Computed values

| Compound | Space group | Case | Functional | E_surf [J m-2] |
|---|---|---|---|---|
| triclinic C24H20O2N8S16 | P-1 | (011) surface | r2SCAN+rVV10 | 0.1 |
| orthorhombic MgNiAs | Pnma | (210) surface, NM calculation | r²SCAN | 0.8 |
| GeS2 | Fd-3m | (311) surface | r²SCAN | 0.2 |
| tetragonal Mn2FeOs | P4/mmm | (100) surface | r²SCAN | 2.4 |